Calculated properties

According to r2SCAN+rVV10//rev-vdW-DF2, CH3OH adsorbed on W(110) (remark: the same calculation in rev-vdW-DF2 missed its lab check) has a ΔE_ads (negative for stable adsorption) of -1.05 eV and a formation energy relative to CH4(g), H2O(g) and H2(g) of 0.23 eV.

At the vdW-DF2 level, TiCl4 adsorbed on bare TiN(100) (coverage 0.86 per nm², intact) (remark: the same calculation in r2SCAN+rVV10 missed its lab check) shows a binding energy to the surface (negative if bound) of -3.28 eV.

According to RPBE-D3//r2SCAN+rVV10, CoCp2 adsorbed on Ge(100)-(2×1), with one H on each dimer atom (coverage 0.78 per nm², intact) (remark: not checked against measurements; the gap nearly closes, so it's sensitive to the cell and method) has a binding energy to the surface (negative if bound) of -0.53 eV.

According to HSE06-D3//r2SCAN+rVV10, adsorption system of HCHO on hydroxylated TiO2(001) (anatase), 4.7 terminal OH nm^-2 (molecularly adsorbed at 0.78 per nm²) (remark: not checked against measurements; the real surface's reconstruction is left out; at best metastable, as a reacted form is lower in r2SCAN+rVV10) has a binding energy to the surface (negative if bound) of -0.55 eV.